Na2CoCl4 (Pnma) | r²SCAN+U+rVV10 (remark: the magnetic order is undecided) | net magnetization 0.00 Bohr magnetons per atom
ScS (P63/mmc) | DFT-PBE | theoretical density 3.53 g/cc | energy of cohesion 5.44 eV/atom | electronic DOS g(EF) 0.62 per eV per atom [measured: ScS (Fm-3m): density 3.66 g/cm³ (x-ray)]